Computed values

α-cristobalite SiO2(101) with 4.9 single silanols per nm², band of the O-H stretch of hydrogen-bonded OH bonded to Si (one mode per cell) at the reacting site after the step O-SiMe3* + InMe3 → O-InMe2* + SiMe4 (earlier: SiMe3(NMe2) binds at O-H and loses NMe2 as HNMe2), 1.6 nm² cell | r²SCAN+rVV10 (remark: such values missed their lab check in r2SCAN+rVV10; the product may have lower forms; rough for a hydrogen-bonded group) | anharmonic wavenumber ν̃_anh (Morse approximation) 3252 cm-1
amorphous InGaZnO$_4$ slab bearing 6.9 OH per square nanometer of surface, band of the O-H stretch of weakly hydrogen-bonded OH bonded to two Zn (one mode per cell) at the reacting site after the step O-H* + O-AlCl2* → (O)2AlCl* + HCl (earlier: AlCl3 monomer binds at O-H and loses Cl as HCl), 1.2 nm² cell | r²SCAN+rVV10 (remark: such values missed their lab check in r2SCAN+rVV10; one small patch, and a learned potential made the glass; other bonds also changed, which the equation doesn't show; the product may have lower forms; rough for a hydrogen-bonded group) | anharmonic wavenumber ν̃_anh (Morse approximation) 3433 cm-1